Computed values

* Rb2PbBr4 (C2/m): DFT (PBEsol) calculated band gap 2.8 eV
* HfFeRhAl (F-43m): AM05 volume 14 Å³/atom
* Rb2Sc2Bi2Se (I4/mmm): r2SCAN meta-GGA volume 35 Å³/atom
* La5CoSn (P4/mmm), -1.2% (001) biaxial strain: MACE-MPA-0 (machine-learned potential) volume 29 Å³/atom
* NiAg2Al3 (P3m1): MACE-MPA-0 (machine-learned potential) (remark: without LO-TO splitting) top optical phonon 302 cm-1
* MnNi5Cu6 (Immm): DFT (PBEsol) energy of formation 0.0 eV/atom
* Zr3Bi2P (Cmcm): PET-OMAD-S (machine-learned potential) lowest optical phonon at the zone centre (negative if imaginary) 39.09 cm⁻¹
* Ir4MgZnAl2 (I4/mmm): MS1 energy of formation -0.6 eV/atom
* Pd5Al2 (C2/c): SCAN calculated band gap 0.0 eV
* fluorine (R-3m), at p = 8 GPa: HSE06+D3 (remark: doubtful: two programs disagree under rVV10) volume 11 Å³/atom
* PtCo5Al6 (Cmmm), at 2 GPa: r2SCAN meta-GGA net moment 0.2 μB/atom
* CoPt4 (I4/mmm), +1.6% (001) biaxial strain: EAM (force field) energy relative to the unstrained cell 4.779 meV/atom, mean in-plane stress, positive in tension 3.266 GPa